First-principles data

crystal & symmetry & system & method & remark & result \\
\hline
hcp aluminium & P6$_3$/mmc, no. 194 & +1.6% uniaxial deformation along [0001] & PBEsol & - & near-Fermi-level density of states (DOS, window half-width ≈ 0.2 eV) 0.427 states/eV per atom; Fermi velocity averaged over the Fermi surface 14.68 10⁵ m/s \\
MoBa$_2$O$_5$ & I4mm, no. 107 & - & MACE-MPA-0+D3(BJ) (machine-learned potential) & - & mean atomic volume 18.8 Å^3/atom \\
Cd$_5$BeS$_4$Te$_2$ & P3m1, no. 156 & - & LDA & - & theoretical band-gap energy 0.00 eV \\
ZnCr$_2$N & P6$_3$/mmc, no. 194 & - & PET-OMat-S (machine-learned potential) & doubtful: it relaxed to a cell whose proportions differ from the given one's by over 8% & G$_H$ 76.84 GPa; Young's modulus (Voigt–Reuss–Hill average) 192.4 GPa; elastic modulus C$_{11}$ 223.2 GPa; elastic modulus C$_{12}$ 51.67 GPa; elastic modulus C$_{13}$ 101.8 GPa; elastic modulus C$_{33}$ 214.0 GPa \\